| Compound | Symmetry | Functional | Remark | ΔHf [eV/atom] |
|---|---|---|---|---|
| CrMnCu6 | P4/mmm, no. 123 | LDA | not the ground state; doubtful: it includes the strain energy of another functional's geometry | 0.3 |
| In4GaSb5 | R-3m, no. 166 | r²SCAN+rVV10+SOC | doubtful: it includes the strain energy of another functional's geometry | 0.0 |